Computed values

Crystal & Symmetry & Case & Theory & Remark & Result \\
\hline
bixbyite Y$_{2}$O$_{3}$ & - & zinc substitutional on yttrium, charge +2, spin 3/2, on the Y site with 6 O at a mean 2.28 Å, about C3 symmetry, nucleus: O with 4 Y at 2.24 to 2.35 Å, 2.73 Å from the atom with the most spin, mean of 3 alike & r2SCAN on HSE06 geometries & a lower, rearranged state exists; the ground state is unsure; in a test radical the isotropic part was over 25% off the all-electron value & ¹⁷O hyperfine coupling (A$_{xx}$ + A$_{yy}$ + A$_{zz}$)/3 -5.46 MHz; ¹⁷O anisotropic HFCC A$_{aniso}$ (A∥ = A$_{iso}$ + 2A_aniso) -5.82 MHz \\
beta-SiC & - & carbon vacancy, net spin 0 μB at charge +2 and 1 μB at charge +1 & DFT (r2SCAN) & such barriers missed their lab check, and real ones can be far lower & hole capture barrier E$_{b}$ (classical, CCD, initial charge state q = +1) 0.26 eV \\
H-covered Si(110) surface, apart from the reacting sites & - & reaction Si2H6(g) → SiH3* + SiH3* (dissociative adsorption) at two top atoms that face each other across a trough (bare Si and bare Si), 1.25 nm² cell & r2SCAN+rVV10 & this method missed its lab check on barriers; a barrierless path may exist & activation energy from the adsorbed state 0.48 eV; saddle-point energy relative to the separated reactants 0.22 eV; reverse activation energy 2.59 eV; overall kinetic barrier (largest cumulative energy climb between any state and a later one) 0.48 eV \\
(111) face of germanium capped with hydrogen atoms & - & reaction SnCl2(g) + H* → SnHCl2* (insertion in a surface bond) at a surface Ge atom, 1.25 nm² cell & transition-state theory on HSE06-D3(BJ)//r2SCAN+rVV10 with a CCSD(T) cluster correction & not checked against measurements & lg(r/s⁻¹) per free surface site, gas → TS, 1 Torr, 300 °C -6.6; lg(r/s⁻¹) per free surface site, gas → TS, 1 Torr, 400 °C -5.4; lg(r/s⁻¹) per free surface site, gas → TS, 1 Torr, 500 °C -4.5; log10(k/s⁻¹) from the adsorbed state at 300 °C -0.1; log10(k/s⁻¹) from the adsorbed state at 400 °C 1.8; log10(k/s⁻¹) from the adsorbed state at 500 °C 3.1 \\
Ag substituting for Al at the coincidence interface of Al-terminated θ-CuAl2(001) with two sheets of graphene & - & substituting on the most compressed Al site, one solute atom per 1.08 nm², matched at 3:20 surface cells, rotated by 15°, graphene strained by 3.5% and -0.4% & r2SCAN+rVV10 & not checked against measurements; an idealized interface, with no sites tried inside the graphene & segregation energy relative to a substitutional site in bulk CuAl$_{2}$ (negative = favorable segregation) 0.02 eV \\
bare Ta(110) & - & surface Ta atom (bonded to 10 Ta, and to Si of the adsorbate; 0.1 Å above the adsorbate-free surface's top heavy atom) beside reacted SiCl4 (split into ClSi (on Ta) and 3 × Cl (on Ta)), coverage 0.81 per nm² & RPBE ΔSCF on r2SCAN+rVV10 geometries & its lab check passed, but had no case like this; other products may be lower & Ta 4f7/2 binding energy (referenced to the Fermi level, calibrated to one measured line) 22.05 eV; binding energy offset of the tantalum 4f7/2 photoemission peak from the substrate's own peak 0.48 eV \\
clean Ir(111) surface & - & Si atom (bonded to 2 H and 2 N) of intact adsorbed SiH2(NEt2)2, coverage 0.63 per nm² & r2SCAN ΔSCF on r2SCAN+rVV10 geometries & its lab check passed, but had no case like this; at best metastable, as a reacted form is lower; a charge-transfer final state, so the main line may lie higher & Si 2p3/2 binding energy (referenced to the Fermi level, calibrated to one measured line) 100.78 eV \\
diamond (110) (H-terminated apart from the reacting site) & - & reaction Br* + H* → HBr(g) (recombinative desorption) at two bonded surface atoms (C-Br and C-H), 1.07 nm² cell & ωB97M-V//r2SCAN+rVV10 & r2SCAN+rVV10 missed its lab check on barriers; a higher saddle may lie on the way; a lower path may exist; the products lie above the transition state; the saddle covers only part of the step; the saddle may be that of another motion; the surface rearranged as it relaxed & E$_{a}$ 2.26 eV; overall energy barrier including desorption (largest rise from any state to a later one) 2.71 eV \\
single Si vacancy in the near-interface region of Si$_{2}$N$_{2}$O on (001)-oriented Si & - & 2.3 Å into the Si from interface 1, at a site bonded to 4 Si & DFT (r2SCAN) & one site in one model; shallow levels aren't counted; a nearby site is lower; a lower state of another sort isn't counted; includes a wider rearrangement of the stack & stable charge state at the Si VBM 1 e; q at E$_{F}$ = E$_{CBM}$ of Si 0.00 e \\
chlorinated α-Al2O3(0001), with 5.1 terminal Cl and 5.1 bridging OH per nm² & - & Hf atom (in C9H24HfN3; bonded to 3 N, and to 2 Cl and O of the surface) of the adsorbed product of the step O-H* + Hf(NEtMe)4 → O-Hf(NEtMe)3* + HNEtMe, coverage 0.73 per nm² & r2SCAN ΔSCF on r2SCAN+rVV10 geometries & its lab check passed, but had no case like this; its calibration, in a metal, may not carry over; the product may have lower forms; less sure for a transition metal in a compound & BE(Hf 4f7/2) relative to E$_{vac}$ of the surface prior to adsorption (single-line experimental calibration) 23.70 eV \\
amorphous In-Ga oxide (In:Ga = 2:1) & - & O atom (bonded to 3 In and 1 Ga; 2.83 Å from the defect) at an O vacancy (charge 0; the missing O was bonded to 2 In and 1 Ga; nearest metals Ga at 1.7 Å, In at 1.9 Å, In at 2.4 Å, In at 3.0 Å and Ga at 3.1 Å) & LAK on r2SCAN geometries & such values missed their lab check; a learned potential made the glass & NQCC C_Q for ¹⁷O 3.30 MHz \\
α-cristobalite SiO$_{2}$(101) slab with single (Q3) silanols at a coverage of 4.9 nm⁻² & - & O atom (in C10H24N3O3W; bonded to H and O; accepting 2 H bonds from O, donating an H bond to O) of the adsorbed product of the step O-W(NtBu)2(NMe2)* + O3 → O-W(NtBu)2(NMeCH2-OOOH)* (earlier: W(NtBu)2(NMe2)2 binds at O-H and loses NMe2 as HNMe2), coverage 0.61 per nm² & PBEsol ΔSCF on r2SCAN+rVV10 geometries & not checked against measurements; the product may have lower forms; less sure, as electrons probably drifted into a level that the hole pulls down & O 1s binding energy shift relative to O bonded to O in gas-phase O$_{3}$ -2.54 eV \\
AlN(0001), with three F for every four top Al atoms & - & Cl atom (bonded to Al of the surface) of reacted SiMe3Cl (split into C3H9Si (on F) and Cl (on Al)), coverage 1.00 per nm² & PBEsol ΔSCF on r2SCAN+rVV10 geometries & its lab check passed, but had no case like this; the slab has an unscreened polarization field; the slab's own field lowers the top's lines by roughly 0.55 eV against the substrate's; other products may be lower & BE(Cl 2p3/2) relative to E$_{vac}$ of the surface prior to adsorption (single-line experimental calibration) 204.72 eV \\
(0001)-oriented beta-Si$_{3}$N$_{4}$ with surface concentrations of 6.0 NH$_{2}$/nm2 and 6.0 NH/nm2 & - & reaction N-SiH(NMe2)2* + N → N-SiH(NMe2)(NMeCH2)* + NH (hydrogen abstraction by a radical; following N-H* + SiH(NMe2)3 → N-SiH(NMe2)2* + HNMe2; the grafted Si is bonded to one NH of the surface), 1.50 nm² cell & RPBE//r2SCAN+rVV10 & not checked against measurements & activation energy from the adsorbed state 0.37 eV; relative energy of the TS (separated reactants = 0) 0.43 eV; E(TS) − E(adsorbed products) 0.28 eV; overall energy barrier including desorption (largest rise from any state to a subsequent one) 0.43 eV \\
gas-phase protonolysis CpIn + HI → InI + CpH & - & - & PW6B95-D3(BJ)//ωB97X-D3(BJ) & - & ΔH$_{r}$(T = 298 K) -42.4 kJ mol⁻¹ \\
SiH$_{3}$N(CH$_{3}$)$_{2}$* → SiH$_{2}$N(CH$_{3}$)$_{2}$* + H* on Si-terminated IrSi(011) (b < a < c) with 5.1 F nm⁻² preadsorbed & - & 1.57 nm² cell & harmonic transition-state theory on r2SCAN+rVV10//rev-vdW-DF2 & the same calculation in rev-vdW-DF2 missed its lab check on clean surfaces' barriers; it may split as it lands; only an estimate, as no saddle converged; may be too fast, as any rise to the separated fragments isn't counted & lg(k$_{fwd}$/s⁻¹) at 200 °C 11.2; lg(k$_{fwd}$/s⁻¹) at 300 °C 11.4; lg(k$_{fwd}$/s⁻¹) at 400 °C 11.6 \\
the gas-phase silylation Nb(CH3)3Cl2 + Si2H6 → Nb(SiH3)(CH3)2Cl2 + SiH3CH3 & - & - & PW6B95-D3(BJ)//ωB97X-D3(BJ) & not checked against measurements & ΔH$_{r}$(T = 298 K) -15.9 kJ mol⁻¹ \\
molybdenite (MoS$_{2}$) & P6$_{3}$/mmc & tantalum-hydrogen pair (Ta$_{\mathrm{Mo}}$–H$_{\mathrm{i}}$), 2H polytype, at the measured lattice, charge 0, C2v symmetry, local vibrational mode: the highest of 4 & DFT (r2SCAN) & - & proportion of the vibrational mode's kinetic energy localised on the hydrogen of the defect 0.99; tilt of the defect H atom's oscillation direction away from the c-axis 90 degrees \\
TiSi$_{2}$(111) surface reaction SiHCl$_{3}$* → SiHCl$_{2}$* + Cl* (C54 structure, Si-terminated slab, 5.9 at./nm² of preadsorbed I) & - & 1.36 nm² cell & rev-vdW-DF2 & this method missed its lab check on clean surfaces' barriers; the surface itself rearranges; an adsorbed state may be short-lived; the layer has a lower arrangement that the search missed; only an estimate, as no saddle converged & reverse activation barrier from the separately adsorbed products 1.55 eV \\
In-Ga-Zn oxide (amorphous, 1:3:2 metal atomic ratio) & - & Ga atom (bonded to 4 O; 3.20 Å from the defect) (the lower in coupling of 2 such) at an O vacancy holding one H (charge +1; as H on metal; the missing O was bonded to 3 Ga; nearest metals Ga at 1.8 Å, Ga at 1.8 Å, Ga at 3.3 Å, Ga at 3.4 Å and Ga at 3.4 Å) & DFT (r2SCAN) & such values missed their lab check; a learned potential made the glass & ⁷¹Ga quadrupole coupling C_Q (eQV_zz/h) -18.9 MHz; quadrupolar asymmetry 0.71 \\
Al(N(CH$_{3}$)$_{2}$)2(EtCp)* → Al(N(CH$_{3}$)$_{2}$)2* + EtCp* on the Al-terminated (10$\bar{1}$1) surface of Ni$_{2}$Al$_{3}$ & - & - & rev-vdW-DF2 & this method missed its lab check; an adsorbate's ring lies on the surface, and has nearly left its metal & transition-state energy relative to the adsorbed reactant 0.52 eV \\
Ta-site Au in amorphous Ta$_{50}$Si$_{20}$N$_{30}$ & - & mean over sites & RPBE on r2SCAN geometries & not checked against measurements; a learned potential made the glass; only 1 site gave a value; sites were chosen for an easy hop of the host's atom & solute–vacancy binding energy for an adjacent Ta vacancy (positive = attraction) 0.74 eV \\
amorphous ternary oxide containing gallium and zinc in a mole ratio of 2 to 1 & - & O atom (neighbours Ga at 1.81 Å (which has 4 O), Ga at 1.84 Å (5 O), Zn at 2.06 Å (4 O); 3.53 Å from the defect) at an O vacancy (charge 0; the missing O was bonded to 2 Ga and 1 Zn; nearest metals Ga at 1.4 Å, Ga at 1.6 Å, Zn at 2.4 Å, Ga at 3.1 Å and Ga at 3.3 Å) & HSE06 on r2SCAN geometries & such values missed their lab check; a learned potential made the glass & NQCC C_Q for ¹⁷O -4.87 MHz; quadrupolar asymmetry 0.77 \\
clean Ru(0001) surface & - & band of the in-plane vibration of H bonded to three Ru (the 2nd highest in wavenumber of 3 such; one mode per cell) at the reacting site after the step SiH2Cl* → SiH2* + Cl* (earlier: SiH2Cl2 dissociates at its bond to Cl), 1.0 nm² cell & rev-vdW-DF2 & not checked against measurements; two H had left the Si atom beforehand, which the equation doesn't show; the product may have lower forms & out-of-plane IR intensity per cell 0.1 km/mol \\